DFT results

- LuPt in Pnma, orthorhombic, relaxed using the r2SCAN functional, b the shortest axis and a the longest: r2SCAN+SOC ballistic conductance per area (across the (001) plane) 0.350 ×10¹⁵ S/m², ballistic conductance per area (across the (100) plane) 0.445 ×10¹⁵ S/m², ballistic conductance per area (across the (010) plane) 0.523 ×10¹⁵ S/m², ballistic conductance per area (across the (110) plane) 0.508 ×10¹⁵ S/m², ballistic conductance per area (across the (101) plane) 0.385 ×10¹⁵ S/m², ballistic conductance per area (across the (011) plane) 0.451 ×10¹⁵ S/m²
- LaPt in Cmcm, orthorhombic, geometry optimized at the r²SCAN level, axis convention a < c < b: hybrid DFT (HSE06) ballistic conductance per area (across the (111) plane) 0.697 ×10¹⁵ S/m²
- GeRh2 in Pnma, orthorhombic, DFT-r2SCAN optimised structure, b_0 < a_0 < c_0: hybrid DFT (HSE06) ballistic conductance per area (across the (111) plane) 0.443 ×10¹⁵ S/m²
- CsCl-type LiPd, geometry optimized at the r²SCAN level: DFT (r2SCAN) ballistic conductance per area (across the (001) plane) 0.696 ×10¹⁵ S/m², ballistic conductance per area (across the (110) plane) 0.727 ×10¹⁵ S/m², ballistic conductance per area (across the (111) plane) 0.773 ×10¹⁵ S/m²
- YNiAl2 in Cmcm, r2SCAN structure, axes a < c < b: LAK ballistic conductance per area (across the (111) plane) 0.482 ×10¹⁵ S/m²
- eta-AuSn4 in Ccce, orthorhombic, r²SCAN geometry, c < a < b setting: DFT-PBEsol ballistic conductance per area (across the (001) plane) 0.532 ×10¹⁵ S/m², ballistic conductance per area (across the (100) plane) 0.588 ×10¹⁵ S/m², ballistic conductance per area (across the (010) plane) 0.542 ×10¹⁵ S/m², ballistic conductance per area (across the (110) plane) 0.594 ×10¹⁵ S/m², ballistic conductance per area (across the (101) plane) 0.561 ×10¹⁵ S/m², ballistic conductance per area (across the (011) plane) 0.545 ×10¹⁵ S/m²
- S2Ta3 in Aem2, orthorhombic, r²SCAN geometry, c < a < b setting: DFT-PBEsol (remark: its Fermi surface is small, so slight doping could change this greatly) ballistic conductance per area (across the (001) plane) 0.0381 ×10¹⁵ S/m², ballistic conductance per area (across the (100) plane) 0.0417 ×10¹⁵ S/m², ballistic conductance per area (across the (010) plane) 0.0182 ×10¹⁵ S/m², ballistic conductance per area (across the (110) plane) 0.0390 ×10¹⁵ S/m², ballistic conductance per area (across the (101) plane) 0.0411 ×10¹⁵ S/m², ballistic conductance per area (across the (011) plane) 0.0368 ×10¹⁵ S/m²
- Cu3P in P-3m1, trigonal, geometry optimized at the r²SCAN level: DFT-PBEsol (remark: the lattice has imaginary phonons at 295 K in one or more functionals) ballistic conductance per area (across the (0001) plane) 0.482 ×10¹⁵ S/m², ballistic conductance per area (across the (10-10) plane) 0.594 ×10¹⁵ S/m², ballistic conductance per area (across the (11-20) plane) 0.588 ×10¹⁵ S/m², ballistic conductance per area (across the (10-11) plane) 0.595 ×10¹⁵ S/m²
- CaAu2 in Imma, r2SCAN structure, axes a < b < c: r2SCAN+SOC ballistic conductance per area (across the (001) plane) 0.473 ×10¹⁵ S/m², ballistic conductance per area (across the (100) plane) 0.516 ×10¹⁵ S/m², ballistic conductance per area (across the (010) plane) 0.361 ×10¹⁵ S/m², ballistic conductance per area (across the (110) plane) 0.508 ×10¹⁵ S/m², ballistic conductance per area (across the (101) plane) 0.512 ×10¹⁵ S/m², ballistic conductance per area (across the (011) plane) 0.421 ×10¹⁵ S/m²
- Ni2ScSi2 in I4/mmm, tetragonal, geometry optimized at the r²SCAN level: LAK ballistic conductance per area (across the (001) plane) 0.976 ×10¹⁵ S/m², ballistic conductance per area (across the (100) plane) 0.737 ×10¹⁵ S/m², ballistic conductance per area (across the (110) plane) 0.692 ×10¹⁵ S/m², ballistic conductance per area (across the (101) plane) 0.782 ×10¹⁵ S/m², ballistic conductance per area (across the (111) plane) 0.722 ×10¹⁵ S/m²
- Ga2Ir in Cmcm, orthorhombic, geometry optimized at the r²SCAN level, axis convention a < c < b: hybrid DFT (HSE06) ballistic conductance per area (across the (001) plane) 0.195 ×10¹⁵ S/m², ballistic conductance per area (across the (100) plane) 0.586 ×10¹⁵ S/m², ballistic conductance per area (across the (010) plane) 0.184 ×10¹⁵ S/m², ballistic conductance per area (across the (110) plane) 0.564 ×10¹⁵ S/m², ballistic conductance per area (across the (101) plane) 0.556 ×10¹⁵ S/m², ballistic conductance per area (across the (011) plane) 0.183 ×10¹⁵ S/m²
- La7Pd3 in P6_3mc, hexagonal, geometry optimized at the r²SCAN level: r2SCAN+SOC ballistic conductance per area (across the (0001) plane) 0.288 ×10¹⁵ S/m², ballistic conductance per area (across the (10-10) plane) 0.199 ×10¹⁵ S/m², ballistic conductance per area (across the (11-20) plane) 0.203 ×10¹⁵ S/m², ballistic conductance per area (across the (10-11) plane) 0.260 ×10¹⁵ S/m²
- Cu2Sb2Sr in P4/nmm, tetragonal, geometry optimized at the r²SCAN level: DFT-PBEsol ballistic conductance per area (across the (001) plane) 0.190 ×10¹⁵ S/m², ballistic conductance per area (across the (100) plane) 0.477 ×10¹⁵ S/m², ballistic conductance per area (across the (110) plane) 0.419 ×10¹⁵ S/m², ballistic conductance per area (across the (101) plane) 0.450 ×10¹⁵ S/m², ballistic conductance per area (across the (111) plane) 0.410 ×10¹⁵ S/m²
- LuNiGa in Pnma, r2SCAN structure, axes b < a < c: DFT (r2SCAN) ballistic conductance per area (across the (111) plane) 0.559 ×10¹⁵ S/m²
- D0a AlCu3, cell chosen so that a < b: DFT-PBEsol (remark: not checked against measurements) ballistic conductance per area (across the (001) plane) 0.946 ×10¹⁵ S/m², ballistic conductance per area (across the (100) plane) 1.06 ×10¹⁵ S/m², ballistic conductance per area (across the (010) plane) 0.956 ×10¹⁵ S/m², ballistic conductance per area (across the (110) plane) 1.01 ×10¹⁵ S/m², ballistic conductance per area (across the (101) plane) 1.03 ×10¹⁵ S/m², ballistic conductance per area (across the (011) plane) 0.975 ×10¹⁵ S/m²
- Li8Pb3 in R-3m, rhombohedral, geometry optimized at the r²SCAN level: DFT-PBEsol ballistic conductance per area (across the (0001) plane) 0.227 ×10¹⁵ S/m², ballistic conductance per area (across the (10-10) plane) 0.363 ×10¹⁵ S/m², ballistic conductance per area (across the (11-20) plane) 0.359 ×10¹⁵ S/m², ballistic conductance per area (across the (10-11) plane) 0.358 ×10¹⁵ S/m²
- CdGeSr in Pnma, orthorhombic, DFT-r2SCAN optimised structure, b_0 < a_0 < c_0: r2SCAN+SOC (remark: its Fermi surface is small, so slight doping could change this greatly) ballistic conductance per area (across the (111) plane) 0.0442 ×10¹⁵ S/m²
- SbZr2 in I4/mmm, tetragonal, geometry optimized at the r²SCAN level: LAK ballistic conductance per area (across the (001) plane) 0.257 ×10¹⁵ S/m², ballistic conductance per area (across the (100) plane) 0.506 ×10¹⁵ S/m², ballistic conductance per area (across the (110) plane) 0.452 ×10¹⁵ S/m², ballistic conductance per area (across the (101) plane) 0.497 ×10¹⁵ S/m², ballistic conductance per area (across the (111) plane) 0.449 ×10¹⁵ S/m²
- B6K in Pm-3m, cubic, geometry optimized at the r²SCAN level: LAK ballistic conductance per area (across the (001) plane) 0.408 ×10¹⁵ S/m², ballistic conductance per area (across the (110) plane) 0.431 ×10¹⁵ S/m², ballistic conductance per area (across the (111) plane) 0.420 ×10¹⁵ S/m²
- α-AlB4Lu, r²SCAN geometry, c < a < b setting: r2SCAN+SOC ballistic conductance per area (across the (001) plane) 0.459 ×10¹⁵ S/m², ballistic conductance per area (across the (100) plane) 0.257 ×10¹⁵ S/m², ballistic conductance per area (across the (010) plane) 0.256 ×10¹⁵ S/m², ballistic conductance per area (across the (110) plane) 0.257 ×10¹⁵ S/m², ballistic conductance per area (across the (101) plane) 0.418 ×10¹⁵ S/m², ballistic conductance per area (across the (011) plane) 0.445 ×10¹⁵ S/m²
- MoSi2-type PdTi2 in I4/mmm, tetragonal, geometry optimized at the r²SCAN level: DFT (r2SCAN) ballistic conductance per area (across the (001) plane) 0.580 ×10¹⁵ S/m², ballistic conductance per area (across the (100) plane) 0.727 ×10¹⁵ S/m², ballistic conductance per area (across the (110) plane) 0.709 ×10¹⁵ S/m², ballistic conductance per area (across the (101) plane) 0.710 ×10¹⁵ S/m², ballistic conductance per area (across the (111) plane) 0.705 ×10¹⁵ S/m²
- LuCoGe2 in Cmcm, r2SCAN structure, axes a < c < b: DFT-PBEsol ballistic conductance per area (across the (111) plane) 0.698 ×10¹⁵ S/m²
- Ge2Lu2Mg in P4/mbm, tetragonal, geometry optimized at the r²SCAN level: LAK ballistic conductance per area (across the (001) plane) 0.287 ×10¹⁵ S/m², ballistic conductance per area (across the (100) plane) 0.197 ×10¹⁵ S/m², ballistic conductance per area (across the (110) plane) 0.185 ×10¹⁵ S/m², ballistic conductance per area (across the (101) plane) 0.275 ×10¹⁵ S/m², ballistic conductance per area (across the (111) plane) 0.264 ×10¹⁵ S/m²
- Ca2Ag7 in Cmcm, r2SCAN structure, axes b < a < c: DFT-PBEsol ballistic conductance per area (across the (001) plane) 0.480 ×10¹⁵ S/m², ballistic conductance per area (across the (100) plane) 0.428 ×10¹⁵ S/m², ballistic conductance per area (across the (010) plane) 0.418 ×10¹⁵ S/m², ballistic conductance per area (across the (110) plane) 0.421 ×10¹⁵ S/m², ballistic conductance per area (across the (101) plane) 0.449 ×10¹⁵ S/m², ballistic conductance per area (across the (011) plane) 0.432 ×10¹⁵ S/m²